DFT results

Q: What does DFT (PBEsol) give for the (112̄0) facet of Ti₂GeN in R3̄m (film thickness 9.0 Å)?
A: The electronic density of states near the Fermi level (within about 0.2 eV) is 0.722 states/eV per atom.

Task: estimate the r2SCAN meta-GGA result for the (11-20) surface of ZrTiAs2 in P63mc (5.5 Å film).
Answer: electronic density of states near the Fermi level (within about 0.2 eV) 0.506 states/eV per atom

Task: estimate the HSEsol result for the (100) facet of barium lanthanum oxide (Ba₄LaO₅) in I4 (film thickness 8.5 Å).
Answer: electronic density of states near the Fermi level (within about 0.2 eV) 0.180 states/eV per atom

Task: estimate the DFT (PBEsol) result for the (010) surface of Ti2W in P21/m (11.2 Å film).
Answer: electronic density of states near the Fermi level (within about 0.2 eV) 1.331 states/eV per atom

Task: estimate the HSE06 hybrid DFT result for the (100) facet of Au₂AgIn intermetallic in I4̄m2 (film thickness 8.2 Å) (remark: doubtful).
Answer: electronic density of states near the Fermi level (within about 0.2 eV) 0.314 states/eV per atom

Task: estimate the DFT (PBEsol) result for the (010) facet of titanium selenide (Ti₃Se₄) in C2/m (film thickness 8.7 Å).
Answer: electronic density of states near the Fermi level (within about 0.2 eV) 0.867 states/eV per atom

Task: estimate the HSE06 hybrid DFT result for the (001) facet of LaRuSn intermetallic in C2/m (film thickness 19.9 Å).
Answer: electronic density of states near the Fermi level (within about 0.2 eV) 0.252 states/eV per atom

Q: What does AM05 give for the (001) facet of Mo₆Ag intermetallic in Fmmm (film thickness 15.8 Å)?
A: The electronic density of states near the Fermi level (within about 0.2 eV) is 0.747 states/eV per atom.

Q: What does DFT (PBEsol) give for the (101̄0) facet of MgYPd₄Sn₂ intermetallic in R3̄m (film thickness 5.3 Å)?
A: The electronic density of states near the Fermi level (within about 0.2 eV) is 0.467 states/eV per atom.

Q: What does DFT (PBEsol) give for the (100) facet of Pd₄CuSn intermetallic in C2/m (film thickness 9.0 Å) (remark: doubtful)?
A: The electronic density of states near the Fermi level (within about 0.2 eV) is 0.415 states/eV per atom.

Task: estimate the DFT (PBEsol) result for the (001) surface of MnAu8Cu2 in C2/m (12.1 Å film).
Answer: electronic density of states near the Fermi level (within about 0.2 eV) 0.346 states/eV per atom and degree of spin polarisation around E_F -7.19 %

Task: estimate the HSE06 hybrid DFT result for the (101̄1) facet of Ir₄Ni intermetallic in R3̄m (film thickness 4.6 Å).
Answer: electronic density of states near the Fermi level (within about 0.2 eV) 0.893 states/eV per atom